{"compound": "Pbcn Hf0.5Zr0.5O2", "system": "epitaxially strained to the (001) plane of the polar phase at -1% biaxial strain, in its own lowest-energy orientation, single Hf16Zr16O64 SQS", "method": "HSE06 on r²SCAN+rVV10 geometries", "remark": "not checked against measurements", "computed energy band gap [eV]": 6.30}
{"compound": "Mg-doped polar orthorhombic ZrO2 (Pca2₁) with Mg on 6.25% of cation sites and charge-compensating vacancies on 3.12% of O sites", "system": "zero stress, one Zr30Mg2O62 special quasirandom structure (SQS)", "method": "HSE06 hybrid DFT", "remark": "not checked against measurements", "computed energy band gap (counting any defect levels) [eV]": 5.31}